Computed values

Al(C2H5)3/NiAl(110) with mixed Al/Ni termination / rev-vdW-DF2 / shortest bond from adsorbate Al to surface Ni: 2.59 Å / shortest bond from adsorbate Al to surface Al: 2.72 Å / shortest bond from adsorbate C to surface Al: 2.20 Å / longest Al-C bond length within the adsorbate: 2.26 Å / longest C-C bond length within the adsorbate: 1.54 Å